{"compound": "a-InGaZnO4 (cooling rate 3 K/ps)", "system": "Zn atom (bonded to 4 O; 3.32 Å from the defect) at interstitial H (charge -1; as H on metal; nearest metals Zn at 1.6 Å, Zn at 1.7 Å, Ga at 2.7 Å, In at 2.9 Å and In at 3.3 Å)", "method": "DFT (r2SCAN)", "remark": "such values missed their lab check; a learned potential made the glass; usually not the lowest form at this charge", "⁶⁷Zn C_Q [MHz]": -30.9, "quadrupolar asymmetry": 0.84}